{"formula": "CaLa2Te4", "sg": "I-42d", "case": "(100) facet", "xc": "DFT (r2SCAN)", "E_surf [J/m2]": 0.50}
{"formula": "HgGeBr3", "sg": "P-1", "case": "spin polarization neglected", "xc": "r²SCAN+rVV10", "crystal density [g/cm³]": 5.51, "cohesive energy per atom [eV/atom]": 2.37}
{"formula": "Ca6Pt3Ge5P10", "sg": "P-1", "xc": "DFT (r2SCAN)", "volume [Å³ per atom]": 21.1}
{"formula": "Ge3MoO6", "sg": "P-1", "xc": "r²SCAN+U", "magnetic moment [μB per atom]": 0.00}
{"formula": "BaMnCrO6", "sg": "P2_1/m", "xc": "r²SCAN+U", "remark": "the magnetic order is undecided", "magnetic moment [μB per atom]": 0.33}
{"formula": "NaFeS2", "sg": "I-42d", "xc": "HSE06 fit to orders, Monte Carlo", "remark": "classical, and 1300 K with the quantum factor", "Néel temperature TN from a fit to HSE06 energies of magnetic orderings [K]": 930}
{"formula": "HfCoPd2", "sg": "P4/mmm", "xc": "DFT (PBEsol)", "maximum local moment m_max [μB]": 0.85, "spontaneous magnetization [T]": 0.15, "Fermi-level spin polarization magnitude [%]": 87, "magnetic energy difference ΔE = E_other − EFM (lowest-energy other order) [meV per magnetic atom]": 26}
{"formula": "MgMn2Rh2P4", "sg": "P2_1/m", "xc": "r²SCAN+rVV10", "magnetic moment [μB per atom]": 0.34}
{"formula": "Ti3S4F", "sg": "P1", "xc": "r²SCAN+rVV10", "crystal density [g/cm³]": 3.56, "decomposition energy (negative if stable) [meV atom⁻¹]": 54, "cohesive energy per atom [eV/atom]": 5.44, "electronic DOS g(EF) [per eV per atom]": 0.49}
{"formula": "S", "sg": "I222", "xc": "DD-RSH-CAM", "calculated DD-RSH-CAM direct–fundamental gap difference Eg,dir − Eg [eV]": 0.14}
{"formula": "Rb3LiMn2ScF11", "sg": "C2/m", "xc": "r²SCAN+U", "volume [Å³ per atom]": 14.6}
{"formula": "Cu4ZnS3", "sg": "C2", "xc": "r²SCANh", "calculated minimum vertical gap between the valence and conduction bands [eV]": 1.41, "crystal density [g/cm³]": 5.38, "decomposition energy (negative if stable) [meV atom⁻¹]": 44}
{"formula": "NiO", "sg": "P6_3/mmc", "xc": "r²SCAN+U", "compression modulus [GPa]": 209, "measured": "NiO (Fm-3m): bulk modulus = 191 GPa"}
{"formula": "Fe4Pt3O12", "sg": "P6_3/mmc", "xc": "r²SCAN+U", "ΔEf [eV/atom]": -1.10}
{"formula": "super-Cmcm InSb", "xc": "the RPA on formation and cohesion (on r²SCAN's orbitals)", "E_coh (RPA) [eV/atom]": 2.64, "ACFDT-RPA formation energy [eV/atom]": -0.04, "measured": "InSb (F-43m): formation enthalpy = -30.5 kJ/mol, or -0.158 eV/atom (298.15 K); InSb (zincblende, F-43m): cohesive energy = 538 kJ/mol, or 2.79 eV per atom (298 K, atomization enthalpy from thermochemical data)"}
{"formula": "Pt2Au2ZrO5", "sg": "Pm", "xc": "DFT (r2SCAN)", "volume [Å³ per atom]": 13.1}
{"formula": "Fe9BeAl17", "sg": "I4mm", "xc": "DFT (r2SCAN)", "remark": "the magnetic order is undecided", "maximum local moment m_max [μB]": 2.93, "spontaneous magnetization [T]": 0.15, "Fermi-level spin polarization magnitude [%]": 44}
{"formula": "GeTaSe4", "sg": "P2/c", "xc": "r²SCAN+rVV10", "volume [Å³ per atom]": 25.9}
{"formula": "Be2GeON2", "sg": "C2", "xc": "DFT (r2SCAN)", "volume [Å³ per atom]": 8.4}
{"formula": "In", "sg": "R-3m", "xc": "DFT (r2SCAN)", "ΔEf [eV/atom]": 0.00}
{"formula": "Cr3Mn2", "sg": "I4/mmm", "case": "(215) surface", "xc": "r²SCAN+rVV10", "E_surf [J/m2]": 2.36}
{"formula": "TiVNO7", "sg": "Pna2_1", "xc": "r²SCAN+rVV10", "magnetic moment [μB per atom]": 0.00}
{"formula": "BiSc2O5", "sg": "P2_1/c", "xc": "r²SCAN+rVV10", "volume [Å³ per atom]": 12.6}
{"formula": "perovskite NaNiF3", "xc": "DFT (r2SCAN)", "maximum local moment m_max [μB]": 1.69, "spontaneous magnetization [T]": 0.00, "magnetic energy difference ΔE = E_other − EFM (lowest-energy other order) [meV per magnetic atom]": -63, "measured": "ordered moment = 2.2 μB (perovskite, for Ni, neutron diffraction); NaNiF3 (phase not stated): saturation moment per atom = 0.0118 μB (in a saturating field, 77 K, weak ferromagnetic moment of canted antiferromagnet)"}